First-principles data

Task: estimate the r2SCAN+D4 result for Nb5S2 in I4/mmm.
Answer: mass density 7.28 g cm⁻³, energy relative to the most stable decomposition products 46 meV per atom and total density of states (TDOS) at E_F 0.68 per eV per atom

Task: estimate the DFT-r2SCAN result for Ti10Si3B17 in P-3m1.
Answer: mass density 4.29 g cm⁻³, energy relative to the most stable decomposition products 68 meV per atom, cohesive energy E_c 6.50 eV atom⁻¹ and total density of states (TDOS) at E_F 0.16 per eV per atom

Task: estimate the r2SCAN+rVV10 result for CoHfP in Pnma.
Answer: mass density 11.18 g cm⁻³, energy relative to the most stable decomposition products -98 meV per atom, cohesive energy E_c 6.20 eV atom⁻¹ and total density of states (TDOS) at E_F 0.10 per eV per atom

Q: What does DFT-r2SCAN give for Ir2CoTe3I3 in P42/mmc?
A: The mass density is 7.69 g cm⁻³, the energy relative to the most stable decomposition products is 104 meV per atom and the cohesive energy E_c is 3.49 eV atom⁻¹.

Task: estimate the r2SCAN+rVV10 result for Zr2Te7 in P-31m.
Answer: mass density 6.09 g cm⁻³, energy relative to the most stable decomposition products 102 meV per atom and cohesive energy E_c 3.92 eV atom⁻¹

Q: What does DFT-r2SCAN give for CoNiAs2 in Pmma?
A: The mass density is 8.04 g cm⁻³, the energy relative to the most stable decomposition products is 40 meV per atom, the cohesive energy E_c is 4.01 eV atom⁻¹ and the total density of states (TDOS) at E_F is 0.51 per eV per atom.

Q: What does DFT-r2SCAN give for Ca3YRu4Ge2Si2 in P4mm?
A: The mass density is 5.62 g cm⁻³, the cohesive energy E_c is 5.08 eV atom⁻¹ and the total density of states (TDOS) at E_F is 0.477 per eV per atom.

Q: What does optB86b-vdW give for MgNa2SbBr in P4/nmm?
A: The mass density is 3.27 g cm⁻³ and the energy relative to the most stable decomposition products is 25 meV per atom.

Q: What does DFT-r2SCAN give for Ir4ThCsSi4 in P4/mmm?
A: The mass density is 9.96 g cm⁻³, the energy relative to the most stable decomposition products is 98 meV per atom, the cohesive energy E_c is 6.16 eV atom⁻¹ and the total density of states (TDOS) at E_F is 0.48 per eV per atom.

Q: What does DFT-r2SCAN give for IrLa6O12 in R-3?
A: The mass density is 6.64 g cm⁻³, the energy relative to the most stable decomposition products is -12 meV per atom and the cohesive energy E_c is 6.54 eV atom⁻¹.

Task: estimate the DFT-r2SCAN result for Cu9O2 in P-4m2.
Answer: mass density 7.49 g cm⁻³, energy relative to the most stable decomposition products 110 meV per atom, cohesive energy E_c 3.87 eV atom⁻¹ and total density of states (TDOS) at E_F 0.29 per eV per atom

Q: What does DFT-r2SCAN give for Hf6In3N4 in P-6m2?
A: The mass density is 11.81 g cm⁻³, the energy relative to the most stable decomposition products is 145 meV per atom, the cohesive energy E_c is 6.12 eV atom⁻¹ and the total density of states (TDOS) at E_F is 0.34 per eV per atom.

Task: estimate the DFT-r2SCAN result for Hg2Mg2OF6 in Fd-3m.
Answer: mass density 7.03 g cm⁻³, energy relative to the most stable decomposition products -38 meV per atom and cohesive energy E_c 3.79 eV atom⁻¹

Task: estimate the r2SCAN+rVV10 result for Ag2CsI3 in P-4m2.
Answer: mass density 5.26 g cm⁻³, energy relative to the most stable decomposition products 21 meV per atom and cohesive energy E_c 2.68 eV atom⁻¹

Task: estimate the r2SCAN0 result for Cs15Ca16CrI16Br32 in Cm.
Answer: mass density 3.83 g cm⁻³ and energy relative to the most stable decomposition products 23 meV per atom

Task: estimate the DFT-r2SCAN result for Ge6N7 in P6/m.
Answer: mass density 3.07 g cm⁻³, energy relative to the most stable decomposition products 183 meV per atom and cohesive energy E_c 4.34 eV atom⁻¹